DFT results

AlInGa6P2As6 (Cm) by r²SCAN (remark: doubtful: it includes the strain energy of another functional's geometry) => formation energy referenced to the Pm phases of InGa<sub>3</sub>PAs<sub>3</sub> and AlGa<sub>3</sub>PAs<sub>3</sub> 1.068 meV atom⁻¹